Calculated properties

r2SCAN+rVV10 predicts that PuH2Br in R-3m has a NN Pu–H separation of 2.23 Å and a NN H–Br separation of 2.96 Å. r2SCAN+rVV10 gives TlCaVO4 in P21/m a NN V–O separation of 1.70 Å, a NN Ca–O separation of 2.32 Å and a NN Tl–O separation of 2.60 Å. r2SCAN gives AlGaP2 in P-4m2 a NN Al–P separation of 2.37 Å and a NN Ga–P separation of 2.37 Å. r2SCAN predicts that Ni2CaP2 in I4/mmm has a NN Ni–P separation of 2.27 Å and a NN Ca–P separation of 2.99 Å. r2SCAN gives AlB2-type TiB2 in P6/mmm a minimum B–B interatomic distance of 1.75 Å and a NN Ti–B separation of 2.38 Å. r2SCAN+rVV10 gives UYSe4 in C2/m a NN U–Se separation of 2.72 Å and a NN Y–Se separation of 2.86 Å. r2SCAN gives Mn3Sr4Ge3O15 in P63/m a NN Ge–O separation of 1.75 Å, a NN Mn–O separation of 1.90 Å and a NN Sr–O separation of 2.48 Å. r2SCAN+rVV10 gives MgCdZn2Te4 in I-42m a NN Zn–Te separation of 2.65 Å, a NN Mg–Te separation of 2.77 Å and a NN Cd–Te separation of 2.81 Å. r2SCAN predicts that pentlandite-type Co9Se8 has a NN Co–Se separation of 2.31 Å. r2SCAN gives bilayer nickelate Ni2La3O6 a NN Ni–O separation of 1.97 Å and a NN La–O separation of 2.36 Å. r2SCAN predicts that alpha-CdP2 has a minimum P–P interatomic distance of 2.17 Å and a NN Cd–P separation of 2.55 Å. r2SCAN predicts that AlV3O9 in C2/c has a NN V–O separation of 1.66 Å and a NN Al–O separation of 1.88 Å. r2SCAN predicts that CaIrO3-type MgGeO3 has a NN Ge–O separation of 1.90 Å and a NN Mg–O separation of 2.03 Å. r2SCAN predicts that NbAs in P-6m2 has a NN Nb–As separation of 2.63 Å. r2SCAN gives Ca3Sn2O7 in Cmc21 a NN Sn–O separation of 2.04 Å and a NN Ca–O separation of 2.26 Å. r2SCAN+rVV10 predicts that Ge3F8 in P21/c has a NN Ge–F separation of 1.77 Å. r2SCAN gives MnCN2 in R-3m a NN C–N separation of 1.23 Å and a NN Mn–N separation of 2.24 Å. r2SCAN predicts that IrNiO4 in Cmmm has a NN Ir–O separation of 1.85 Å and a NN Ni–O separation of 1.97 Å. r2SCAN predicts that V2TaMnO8 in Cmmm has a NN V–O separation of 1.89 Å, a NN Mn–O separation of 1.95 Å and a NN Ta–O separation of 1.95 Å. r2SCAN+rVV10 predicts that Zr3IBr7 in P3m1 has a NN Zr–Br separation of 2.67 Å and a NN Zr–I separation of 2.90 Å. r2SCAN gives ZrGd2O5 in Cmcm a NN Zr–O separation of 2.03 Å and a NN Gd–O separation of 2.23 Å. r2SCAN+rVV10 predicts that PoS in P1 has a minimum S–S interatomic distance of 2.08 Å and a NN Po–S separation of 2.64 Å. r2SCAN gives Ir3YB2 in P6/mmm a NN Ir–B separation of 2.22 Å and a minimum Y–Y interatomic distance of 3.12 Å. r2SCAN+U predicts that Dy2Mo2O7 in I41/a has a NN Mo–O separation of 2.00 Å and a NN Dy–O separation of 2.23 Å.